Computed values

We ran GGA-PBEsol on K$_{2}$BeGeTe$_{4}$ (#82) (+3% biaxial strain in the (001) plane) and found that its calculated smallest direct gap is 1.301 eV.